Calculated properties

* Fe5Co [P4/mmm], (112) surface: r2SCAN meta-GGA work function 4.08 eV
* ScNi2Ge [P63/mmc, #194], (10-16)-oriented surface, NM calculation: r2SCAN meta-GGA work function 3.67 eV